Calculated properties

When the gas-phase dissociation GeH3(iPr) → GeH2(iPr) + H is calculated with ωB97M-V//ωB97X-D3(BJ) (remark: not checked against measurements), the dissociation energy at 0 K is 3.56 eV.

We ran PBEsol + defect scattering theory on Fe on W's site in W in Im-3m (remark: spin-orbit coupling would change it) and found that its residual resistivity per atomic percent in the dilute limit is 3.58 μΩ cm per at.%.

We ran ωB97M-V//ωB97X-D3(BJ) on gaseous MoCpBr2 (name: dibromo(cyclopentadienyl)molybdenum) (remark: the doublet is spin-contaminated, so the true gap may differ much) and found that its electronic energy of the doublet relative to the quartet is 0.28 eV.

We ran ωB97M-V//PBE0-D3(BJ) on the gas-phase reaction Fe(nacnac)3 → Fe(nacnac)2 + nacnac (nacnac: N,N'-dimethyl-2,4-pentanediiminato) (remark: not checked against measurements; the functionals disagree widely; a ground state's spin is unsure) and found that its bond dissociation energy at 298 K (as an enthalpy) is 159.8 kJ mol⁻¹, its Gibbs free energy of reaction at 298 K and 1 bar is 67 kJ mol⁻¹, its Gibbs free energy of reaction at 500 K and 1 bar is 7 kJ mol⁻¹ and its Gibbs free energy of reaction at 700 K and 1 bar is -51 kJ mol⁻¹.

When the reaction Ru(EtCp)(dmpd)* + H* → Ru(dmpd)* + EtCpH* on Ru(0001) precovered with 5.0 H per nm² (1.59 nm² cell, EtCpH: 1-ethylcyclopentadiene, dmpd: 2,4-dimethylpentadienyl) is calculated with r2SCAN+rVV10//rev-vdW-DF2 (remark: the same calculation in rev-vdW-DF2 missed its lab check on clean surfaces' barriers; the search may have missed a lower arrangement of the layer; the path may rise further; only an estimate, as no saddle converged), the activation barrier from reactants adsorbed at infinite separation is 1.21 eV.

When Pb<sub>2</sub>Rh in I4/mcm (after r2SCAN structural relaxation) is calculated with LAK, the product of bulk resistivity and electron mean free path for current along a, with constant mean free path is 14.1 ×10⁻¹⁶ Ω m², the (ρ₀λ)_c, constant mean free path is 19.9 ×10⁻¹⁶ Ω m² and the ρ×λ figure of merit (constant mean free path, from the isotropic average of the conductivity tensor) is 15.6 ×10⁻¹⁶ Ω m².

We ran r2SCAN-D4//ωB97X-D3(BJ) on the gas-phase dissociative electron attachment e⁻ + Rh(MeCp)(CO) → Rh(CO) + MeCp⁻ (remark: not checked against measurements; a ground state's spin is unsure) and found that its 0 K thermochemical threshold energy is 1.53 eV.

We ran r2SCAN+rVV10 on tetragonal (P42/nmc) HfO2 with Gd on 6.25% of the cation sites and compensating vacancies on 1.56% of the O sites (clamped to the polar phase's (001) plane at -3% biaxial strain, in its own lowest orientation, one quasi-random Hf30Gd2O63 cell) and found that its ρ is 10.684 g/cc and its effective IR-active phonon frequency is 211 cm^-1.